Calculated properties

| crystal | symmetry | system | functional | remark | substitution energy [eV] |
|---|---|---|---|---|---|
| Sr2SnO4 | P42/ncm | Ag substituting for Sr, 1 in 8 | DFT-r2SCAN | - | 7.3 |
| geikielite (magnesium titanate) | R-3 | substitutional gold impurity at the magnesium site, site fraction 1/8 | DFT-HSE06 | doubtful: it includes the strain energy of another functional's geometry | 8.0 |
| CdI2-type SiS2 | P-3m1 | Mn substituting for Si, 1 in 9 | SCAN | doubtful: it includes the strain energy of another functional's geometry | -0.6 |
| Co₃NiSi₂ | Pmn2₁ | substitutional iridium impurity at the cobalt site (site 2 of 3), site fraction 1/12 | DFT-r2SCAN | - | -0.2 |
| InGa₆P₇ | R3m | substitutional zinc impurity at the gallium site (site 1 of 6), site fraction 1/18 | DFT-r2SCAN | - | 0.9 |
| MnNiN₂ | I-42d | substitutional zinc impurity at the nickel site, site fraction 1/8 | DFT (LDA) | doubtful: it includes the strain energy of another functional's geometry | 0.3 |
| Cu₂CdGeTe₄ | I-42m | substitutional lead impurity at the cadmium site, site fraction 1/5 | DFT-PBEsol | doubtful | 0.7 |
| Ac₃O₄I | P4/mmm | substitutional tellurium impurity at the iodine site, site fraction 1/4 | DFT-r2SCAN | - | 2.2 |